O vacancy with two H inside, in amorphous GaZnO (cation ratio Ga:Zn = 5:1) by DD-PBE0 (remark: a learned potential made the glass; not checked against measurements) -> standard deviation among sites of the lowest energy barrier for two metal-bonded hydrogen atoms to combine into H2 in a single hop (charge 0) 0.24 eV
F on O's site in amorphous In-Ga-Zn oxide (In:Ga:Zn = 3:2:1) by DD-PBE0 (remark: a learned potential made the glass; not checked against measurements; a lower hop is often missed; one hop doesn't show how mobile it is) -> site-to-site standard deviation of the lowest single-hop migration barrier of F in charge state +1 0.52 eV
O_i defect in amorphous In-Ga-Zn oxide, cation ratio In:Ga:Zn = 1:2:1 by r2SCAN (remark: a learned potential made the glass; not checked against measurements; it may sooner change its charge at some sites; a lower hop is often missed) -> standard deviation over sites of the lowest single-hop barrier (charge -2, the spare oxide ion moves on) 0.30 eV
interstitial H in amorphous In-W oxide (In:W = 14:1) by HSE06 (remark: a learned potential made the glass; not checked against measurements; in r2SCAN it would probably ionise first at most sites) -> σ of the lowest single-hop Em over sites (H transfer from metal to metal, charge -1) 0.37 eV
substitutional Cl at the O site in amorphous InGaZnO4 quenched at 270 K/ps by HISS (remark: a learned potential made the glass; not checked against measurements; a lower hop is often missed; one hop doesn't show how mobile it is; the sites that gave a value needn't be typical) -> site-to-site standard deviation of the lowest single-hop migration barrier of Cl in charge state +1 0.87 eV
O vacancy holding one H in amorphous In-Mg oxide (In:Mg = 5:1) by HSE06 (remark: a learned potential made the glass; not checked against measurements) -> standard deviation across sites of the minimum activation energy for a single hop of H from a metal to a hydroxyl, in the +1 charge state 0.12 eV
F_i defect in amorphous In-Ga-Zn oxide, cation ratio In:Ga:Zn = 1:4:1 by HSE06 (remark: a learned potential made the glass; not checked against measurements; a lower hop is often missed; one hop doesn't show how mobile it is) -> site-to-site standard deviation of the lowest single-hop migration barrier of F in charge state -1 0.45 eV
interstitial H in amorphous In-Si-O with an In/Si atomic ratio of 5/1 by HSE06 (relaxed in HSE06) (remark: a learned potential made the glass; not checked against measurements; in r2SCAN it would probably ionise first at some sites) -> σ of the lowest single-hop Em over sites (H transfer from metal to metal, charge -1) 0.23 eV